oxygen vacancy near the a-HfO2/a-SiO2 interface, z = 5.5 Å into amorphous HfO2, with z = 0 at interface 1 by HISS (remark: one site in one model; the same calculation in HSE06 missed its lab check) -> +1/0 trap level above the valence band edge of amorphous HfO2 4.97 eV